formula; space group; case; functional; remark; result
RhIrPt; P4/nmm, No. 129; -; r2SCAN meta-GGA; -; "EFG Vzz (Pt) 1.86 ×10²¹ V/m²; Pt quadrupolar asymmetry parameter ηQ 0.00"
NbN on top of Si(100); -; -; r2SCAN meta-GGA; -; specific interfacial energy 0.87 J m⁻²
cubic Ca3BiN(100) on tetragonal Ca4As2O(001); -; -; r2SCAN+rVV10 with HSE06 band edges; this method missed its lab check; VBM of the film relative to the substrate 0.90 eV
Sc4MgRhIr2; R-3m, No. 166; 193Ir Mössbauer spectrum; r2SCAN meta-GGA; -; "nuclear quadrupole splitting of Ir -0.48 mm/s; EFG Vzz (Ir) -3.13 ×10²¹ V/m²; Ir quadrupolar asymmetry parameter ηQ 0.00"
cubic Laves phase PrPt2; -; -; PBE0; -; formation energy -1.17 eV per atom
Ba2SiS4; Pnma, No. 62; electrons; HSE06 with spin–orbit coupling; -; S at carrier concentration 1e+21 cm⁻³ and T = 300 K -29 μV K⁻¹
SrAl4O7; C2/c, No. 15; aluminum-site titanium, site 8f at 0.17 0.09 0.79, in the growth that favours it most; r2SCAN with HSE06 band edges; -; defect formation energy at the valence band maximum (q = 0) 1.31 eV
Sc2Zr8O19; P-4m2, No. 115; electrons; HSE06 with spin–orbit coupling; -; "maximum power factor per unit relaxation time (PF/τ) at 300 K 2.3 ×10¹⁰ W/(m K² s); maximum power factor per unit relaxation time (PF/τ) at 600 K 4.6 ×10¹⁰ W/(m K² s); maximum power factor per unit relaxation time (PF/τ) at 900 K 6.7 ×10¹⁰ W/(m K² s)"
CdIn4Sb4Se; R3m; holes; HSE06 with spin–orbit coupling; -; "maximum power factor per unit relaxation time (PF/τ) at 300 K 2.5 ×10¹⁰ W/(m K² s); maximum power factor per unit relaxation time (PF/τ) at 600 K 7.3 ×10¹⁰ W/(m K² s); maximum power factor per unit relaxation time (PF/τ) at 900 K 14 ×10¹⁰ W/(m K² s)"
Rb4NpO6; R-3c, No. 167; -; r2SCAN meta-GGA; -; formation energy -2.09 eV per atom
Tb2Co(SO4)2(TeO3)2; P-1, No. 2; at 300 K; r2SCAN+U; -; "four-phonon scattering as a percentage of all scattering of heat-carrying phonons 7; off-diagonal contribution to lattice thermal conductivity in percent 11"
Ti2TaPt9; P4/mmm, No. 123; -; r2SCAN with spin–orbit coupling; -; orbital contribution to the Ta magnetic moment with spins oriented along the a axis -0.023 μB
C8H4CuN4NiS4; P42/mmc; at 300 K; r2SCAN+rVV10; -; c-axis lattice thermal conductivity of a single 100 nm grain 1.0 W/m·K
ZrGeSeS3; Cmc21, No. 36; -; r2SCAN+rVV10; -; "1D u_rms(Zr) at 298 K 0.085 angstrom; 1D u_rms(Ge) at 298 K 0.096 angstrom; 1D u_rms(Se) at 298 K 0.094 angstrom; 1D u_rms(S) at 298 K 0.104 angstrom"
tetragonal NbAs(001) on tetragonal NbPd3(001); -; -; r2SCAN+rVV10; the work of separation and contact potential missed their lab checks; "work of separation W_sep 2.93 J m⁻²; Φ(film) − Φ(substrate) -0.35 eV"
La2NTeF; I-4m2; -; r2SCAN meta-GGA; -; electron polaron effective mass 1.3 m_0